Within PBEsol, Sc2GaAlS6 (R3) (remark: doubtful: it includes the strain energy of another functional's geometry) is found to have an energy of formation of -1.33 eV per atom.
LiAlBr4 (Cmmm) was studied in PBEsol, where its energy of formation equals -1.35 eV per atom.
Within PET-MAD-S 1.6+D3(BJ) (machine-learned potential), TiCl4 (P2/c) is found to have an energy of formation of -1.88 eV per atom.
Within PBEsol, In2B4N3P3 (Cm) is found to have an energy of formation of -0.13 eV per atom.